Simulation summary

| formula | space group | theory | vibrational free energy F_vib at T = 50 K [meV/atom] | vibrational free energy F_vib at T = 100 K [meV/atom] | vibrational free energy F_vib at T = 200 K [meV/atom] | vibrational free energy F_vib at T = 298 K [meV/atom] | vibrational free energy F_vib at T = 600 K [meV/atom] | vibrational free energy F_vib at T = 1000 K [meV/atom] |
|---|---|---|---|---|---|---|---|---|
| UPtGa | P-62m | r²SCAN | 20 | 13 | -13 | -52 | -215 | -491 |
| cubic La3Cu3Bi4 | I-43d | r²SCAN+rVV10 | 18 | 12 | -16 | -56 | -223 | -504 |
| monoclinic Cu2CdGeSe3S | Cm | r²SCAN | 28 | 23 | 0.0 | -33 | -178 | -430 |
| Zn5TeSe4 | R3m | r²SCAN | 26 | 21 | -1 | -35 | -181 | -435 |
| orthorhombic SrMgSi | Pnma | r²SCAN | 33 | 29 | 12 | -16 | -145 | -375 |
| monoclinic NiGa2GeO6 | C2/c | r²SCAN+U | 75 | 74 | 67 | 53 | -22 | -177 |
| O3-type NaCrS2 | - | r²SCAN | 42 | 40 | 28 | 6 | -103 | -305 |
| cubic KMgBO3 | P2_13 | r²SCAN | 86 | 85 | 76 | 60 | -22 | -182 |
| rhombohedral La2MgGeO6 | R-3 | r²SCAN | 63 | 62 | 52 | 35 | -55 | -229 |
| hexagonal Ta2S3 | P6_322 | r²SCAN | 47 | 45 | 33 | 12 | -94 | -291 |
| monoclinic BaP2 | P2_1/c | r²SCAN+rVV10 | 34 | 29 | 8 | -23 | -161 | -403 |
| SrAl2S4 | Fddd | r²SCAN | 46 | 44 | 30 | 7 | -104 | -309 |
| orthorhombic Au2O(SeO3)2 | Pba2 | r²SCAN+rVV10 | 67 | 65 | 53 | 33 | -61 | -242 |
| orthorhombic BaAu2GeS4 | C222_1 | r²SCAN | 32 | 26 | 3 | -31 | -176 | -427 |
| cubic V3Ga2N | P4_132 | r²SCAN | 51 | 50 | 39 | 20 | -79 | -267 |
| Pd(BF4)F | P4/n | r²SCAN | 73 | 70 | 57 | 37 | -59 | -241 |
| monoclinic ZnIn2Se2S2 | C2 | r²SCAN+rVV10 | 31 | 26 | 5 | -27 | -167 | -411 |
| monoclinic Ca2YAgSe4 | P2/m | r²SCAN+rVV10 | 23 | 17 | -7 | -44 | -199 | -464 |
| cubic Mg6ZrS8 | Fm-3m | r²SCAN | 41 | 39 | 26 | 4 | -107 | -313 |
| orthorhombic SrTa2O6 | Pnma | r²SCAN | 66 | 64 | 54 | 37 | -52 | -226 |
| orthorhombic KNH2SO3 | Pbcm | r²SCAN | 146 | 144 | 134 | 118 | 42 | -103 |
| rhombohedral Sc3In3ZrSe8 | R-3m | r²SCAN+rVV10 | 23 | 17 | -8 | -45 | -202 | -469 |
| orthorhombic BaV6O11 | Cmcm | r²SCAN+U | 67 | 66 | 59 | 44 | -36 | -198 |
| tetragonal VF2 | P4_2/mnm | r²SCAN+U | 54 | 52 | 42 | 23 | -74 | -259 |
| orthorhombic MnPt5 | Cmmm | r²SCAN | 24 | 19 | -4 | -38 | -188 | -446 |
| half-Heusler MgNiSb | - | r²SCAN | 33 | 30 | 13 | -15 | -143 | -372 |
| orthorhombic MgV2O6 | Amm2 | r²SCAN | 78 | 76 | 67 | 51 | -31 | -194 |
| triclinic ZnInAlTe2Se2 | P1 | r²SCAN+rVV10 | 27 | 21 | -2 | -37 | -187 | -444 |
| monoclinic Sr3AsP | P2_1/c | r²SCAN+rVV10 | 23 | 18 | -6 | -42 | -195 | -458 |
| tetragonal Sr11Ir4O24 | I4_1/a | r²SCAN | 55 | 52 | 40 | 18 | -85 | -279 |
| Suzuki-type Li6MgCl8 | Fm-3m | r²SCAN | 36 | 33 | 18 | -8 | -130 | -350 |
| BaSrMgSe3 | Pnma | r²SCAN+rVV10 | 25 | 19 | -5 | -41 | -194 | -456 |